DFT results

compound & symmetry & case & method & result \\
\hline
monoclinic Hf$_{6}$Co$_{2}$O (hafnium cobalt oxide) & C2/m, no. 12 & - & DFT (r2SCAN) & atomic volume 17 Å³ per atom \\
SmBi3O6 & R3 & - & DFT (r2SCAN) & volumetric mass density 8.94 g cm⁻³; energy relative to competing phases 54 meV per atom \\
cubic CaY$_{2}$O$_{4}$ (calcium yttrium oxide) & Fd-3m, no. 227 & - & DFT (r2SCAN) & total magnetic moment per atom 0.0 Bohr magnetons per atom \\
orthorhombic Cu$_{2}$CdTiSe$_{4}$ (copper cadmium titanium selenide) & Pmn2$_{1}$, no. 31 & (110) surface plane & DFT (r2SCAN) & surface formation energy 0.3 J/m2 \\
ScZr2N3 & P4/nmm & - & DFT (r2SCAN) & ΔE$_{f}$ -2.0 eV/atom \\
RbLuZnF6 & Imma & - & PBE0 & atomic volume 19 Å³ per atom \\
tetragonal intermetallic NbAu$_{4}$ & I4/m, no. 87 & - & DFT (r2SCAN) & spin polarization of the current (negative for minority spin) -1 %; ω$_{p}$,min over all directions 3.07 eV; largest principal plasma frequency 3.77 eV; resistivity scaling figure of merit ρ$_{0}$ × λ 20.9 10⁻¹⁶ Ω m²; ρ$_{0λ}$ along the optimal transport axis 17.4 10⁻¹⁶ Ω m²; product of bulk resistivity and mean free path along the least favourable axis 23.2 10⁻¹⁶ Ω m² \\
tetragonal Ti$_{2}$CN & P4/mmm, no. 123 & - & DFT (r2SCAN) & total magnetic moment per atom 0.0 Bohr magnetons per atom \\